Simulation summary

[r²SCAN] ZrN (Fm-3m), in tension along [111], other stresses relaxed (remark: past the first instability in r2SCAN): d(Zr–N) of the most stretched bond at tensile strain ε = 50% = 2.665 Å